Computed values

formula; space group; case; theory; result
HfTa₄C₅ (tetratantalum hafnium pentacarbide); I4/m, no. 87; (0 0 1) surface, 8.9 Å film; HSE06; E_vac − E_F 3.4 eV
NbMo2Ir; Ama2; -; PET-MAD-S 1.6 (machine-learned potential); V/N 16 Å^3/atom